We ran rev-vdW-DF2 on Hf(MeCp)2Me(OMe) adsorbed on bare β-Mo2N(001) (coverage 0.69 per nm², intact) (remark: partly dissociated, with a bond stretched by over 18%; the surface is metastable, as it has a lower form) and found that its shortest Hf(adsorbate)-Mo(surface) bond length is 2.92 Å.